DFT results

initially bare Ge(100), with buckled dimers (p(2×2)), after adsorbing 9.4 F per nm², 1.28 nm² cell; r2SCAN+rVV10 (remark: a rebuilt layer, which a real surface needn't reach; from a provisional projection); mean ICOHP for F-Ge pairs where the added F binds to 1 Ge: -7.46 eV; ICOBI-derived mean bond order of F–Ge bonds formed by added F having 1 Ge in the first coordination shell: 0.72